First-principles data

crystal & symmetry & case & theory & remark & interaction energy of the pair (negative for attraction) [eV] \\
\hline
Rh$_8$ReNb$_7$ & I4/mmm & mid pair & HSE06 & doubtful: it includes the strain energy of another functional's geometry & 0.516 \\
In$_7$GeN$_6$As$_2$ & Pmm2 & well-separated dopants & SevenNet-0 (machine-learned potential) & - & 0.053 \\
monoclinic LuIn₈As₉ & Cm, No. 8 & dopants close together & r2SCAN & - & -0.022 \\
Sn$_5$InO$_3$F$_3$Br$_3$ & P1 & well-separated dopants & HISS & doubtful: it includes the strain energy of another functional's geometry & -0.780 \\
Hf2Zr4Nb2CN7 & C2/m & close pair & HISS & doubtful: it includes the strain energy of another functional's geometry & 0.105 \\
Pb$_7$Na$_2$Cs$_6$Sb & P1 & well-separated dopants & r2SCAN+rVV10 & doubtful & 0.106 \\
Al$_{11}$Co$_7$Ge & P-1 & well-separated dopants & vdW-DF2 & doubtful: it includes the strain energy of another functional's geometry & 0.045 \\
Y6Sc6ON11 & P-1 & close pair & PBEsol & - & 0.331 \\
Mg7CuSi4 & P-1 & close pair & PBEsol+D3(BJ) & doubtful: it includes the strain energy of another functional's geometry & -0.112 \\
SnIn$_7$As$_5$Sb & P1 & dopants close together & HSE06 & doubtful: it includes the strain energy of another functional's geometry & -0.398 \\
CuMo7N8 & Aem2 & middle pair & vdW-DF3-opt1 & doubtful: it includes the strain energy of another functional's geometry & -0.009 \\
ordered In$_{1.5}$Ga$_{10.5}$Te$_5$BrS$_6$ & P31m & mid pair & MS-PBEl & doubtful: it includes the strain energy of another functional's geometry & -0.022 \\
ordered In$_{0.125}$Ga$_{0.875}$As$_{0.125}$P$_{0.875}$ & Pm & well-separated dopants & MS-B86bl & doubtful: it includes the strain energy of another functional's geometry & 0.085 \\
Co$_7$AlSi$_8$ & P1 & mid pair & GFN1-xTB (tight binding) & doubtful: it includes the strain energy of another functional's geometry & 0.735 \\
ordered KCu$_2$NbTe$_{0.5}$Se$_{3.5}$ & P1 & dopants close together & r2SCAN & - & -0.016 \\
Fe$_4$Bi$_2$SO$_8$ & Pm & dopants close together & r2SCAN+rVV10 & not the ground state; doubtful: it includes the strain energy of another functional's geometry & 1.242 \\
Nb$_6$Pd$_3$S$_{16}$Br$_2$ & P1 & well-separated dopants & HISS & doubtful: it includes the strain energy of another functional's geometry & -0.088 \\
Ti$_5$Ca$_3$SbO$_{12}$ & P1 & well-separated dopants & HSE06 & doubtful: it includes the strain energy of another functional's geometry & -0.987 \\
Pt$_3$Cs$_6$CP$_5$ & P1 & dopants close together & r2SCAN & - & -2.170 \\
Ga3B15P16O2 & P3 & far pair & LDA & doubtful: it includes the strain energy of another functional's geometry & -0.850 \\
ScY$_7$Si$_8$ & C2/m & dopants close together & HSE06 & doubtful: it includes the strain energy of another functional's geometry & -0.034 \\
YSb7 & Pm & far pair & r2SCAN+D3(BJ)-ATM+SOC & doubtful: it includes the strain energy of another functional's geometry & -0.387 \\
BiTa$_4$S$_7$ & R-3m & well-separated dopants & r2SCAN+D3(BJ) & doubtful & -0.116 \\
Au$_2$K$_8$TeCl$_5$ & Cmmm & well-separated dopants & r2SCAN & doubtful & 0.011 \\